formula & space group & system & method & remark & result & experimental value \\
\hline
HgCdSeTe & Pmm2, No. 25 & - & PET-OMat-S (machine-learned potential) & - & average volume per atom 33.5 Å³ per atom & - \\
SiBr4 & P21/c & at 0.5 GPa & DFT (r2SCAN) & doubtful & harmonic average of the effective mass of holes over crystal directions 2.660 m_e & - \\
LaScTa2O8 & Cm & -2% [100] uniaxial strain & DFT-PBEsol & doubtful & harmonic average of the effective mass of holes over crystal directions 3.572 m_e & - \\
ordered Zr$_{0.125}$Ti$_{0.875}$Si & Amm2, No. 38 & - & DFT-PBEsol & - & a-axis lattice constant 3.636 angstrom; b lattice parameter 14.95 angstrom; cell parameter along the c axis 8.671 angstrom; density ρ 4.586 g/cc; ⟨d$_{NN}$⟩ 2.593 angstrom; smallest first-neighbour distance of silicon 2.536 angstrom & - \\
AuAg$_{12}$In$_3$ intermetallic & Pmmm, No. 47 & under uniaxial strain of +0.8% in the [010] direction & PET-OMAD-S (machine-learned potential) & - & average volume per atom 17.5 Å³ per atom & - \\
Na$_3$SbS$_3$ (trisodium thioantimonite) & R3c, No. 161 & - & DFT-PBEsol & - & calculated band gap 2.39 eV & - \\
zinc-blende gallium monoarsenide & - & under uniaxial strain of -2% in the [001] direction & GW (G0W0@LDA) & doubtful: a single step from semilocal orbitals may not be sound here & calculated minimum direct band gap 0.414 eV & unstrained GaAs (zincblende, F-43m): band gap 1.43 eV \\
SnMgO$_2$ (tin magnesium oxide) & P4/nmm, No. 129 & - & DFT (LDA) & - & average volume per atom 13.9 Å³ per atom & - \\
L10 CuNi & - & under uniaxial strain of -1% in the [110] direction & PET-OMat-S (machine-learned potential) & - & average volume per atom 11.2 Å³ per atom & - \\
CaFCl & P4/nmm, No. 129 & +1.5% isotropic strain within the (001) plane & DFT (LDA) & - & ε$_{zz}$ (z normal to the (001) plane) -1.765 % & - \\
Sn$_2$Mg$_2$Se$_3$Te$_3$ & Cm, No. 8 & - & DFT-PBEsol & - & average first-shell bond length around the Mg site 2.967 angstrom & - \\
Ru$_2$Ni intermetallic & P4/nmm, No. 129 & +1% isotropic strain within the (100) plane & DFT (r2SCAN) & - & electronic density of states near the Fermi level (within about 0.2 eV) 1.259 states/eV per atom; strain energy 4.206 meV/atom; half-trace of the in-plane stress tensor (compression negative) 5.468 GPa & - \\
Ba2SnTiO6 & P4/mmm & started as Pmmm & PBE+U & - & E − E(P4/mmm) 0.00 meV/atom & - \\
Li$_2$AsPS$_6$ & Cm, No. 8 & (100)-plane biaxial strain: +3%, cell clamped out of plane & PBE+SOC & - & electron effective mass m* 2.35 m_e & - \\
Pb4Zr2Sb2O13 & Imm2 & -3.6% uniaxial strain along [100] & DFT (r2SCAN) & - & maximum first-shell bond length around oxygen 2.321 angstrom; average transverse strain 1.049 % & - \\
GeVCSn & P3m1 & on the lattice of GeTaCSn & DFT-PBEsol & - & electronic density of states near the Fermi level (within about 0.2 eV) 0.776 states/eV per atom; ⟨v$_F$⟩ 2.602 10⁵ m/s; spin polarisation near the Fermi level 45.15 %; highest spin moment of any atom 1.207 μ_B & - \\